[r2SCAN meta-GGA] CdCs₂Mg₃Na₂Sb₄ in Cm, No. 8: Cd–neighbour distance averaged over the 7 closest atoms = 3.025 Å, Mg–neighbour distance averaged over the 7 closest atoms = 3.018 Å